Crystal, Space group, System, Method, Remark, Result
Sr2FeAlO6, P4/mmm, "Zn at the Al position (Zn(Al)), site fraction 1/4", r²SCAN, -, substitution energy 6.08 eV
Cd3Zn3SSe5, P3m1, "neutral Se vacancy (V(Se)) (site 3 of 5), 36-atom supercell, referenced to the pure elements", MACE-MPA-0 (machine-learned potential), -, defect formation enthalpy ΔHf 2.48 eV
HfTiV2O8, Cmmm, "(100) surface, 9.7 Å film", GGA-PBEsol, -, workfunction 5.95 eV
La2FeCoO6, R-3, -, r²SCAN, doubtful, me* 1.04 m_0
Zr3Fe2Rh, -, "slab model of the (110) surface, approx. thickness: 9 Å, orientation: {110} (parent cubic basis)", HSE, -, computed energy band gap 0.00 eV
YCuZnAl2, I4mm, "neutral Al-on-Y antisite, 25-atom cell, from the pure elements", MACE-MPA-0 (machine-learned potential), -, defect formation enthalpy ΔHf 2.99 eV
CrRh4CuGa2, P4/mmm, "Ge substituting for Ga (site 2 of 2), 1 in 8", r²SCAN, -, density of states N(E) averaged over approximately EF ± 0.4 eV 0.488 states/eV per atom; total spin magnetic moment of the cell 0.017 Bohr magnetons; maximum local spin moment 2.739 Bohr magnetons
Ag3PTe4, Pmn2_1, "(110) surface, 11.3 Å thick film", GGA-PBEsol, -, computed minimum vertical band gap 0.653 eV